Crystal & System & Theory & Remark & QCC C_Q for In-115 [MHz] \\
\hline
low-density amorphous structure of InGaZnO4 at 5.24 grams per cubic centimetre & In atom (bonded to 5 O at 2.05 to 2.20 Å), pristine, quenched model 4 & r2SCAN with semicore states & such values missed their lab check, which had only other elements; a learned potential made the glass & -166 \\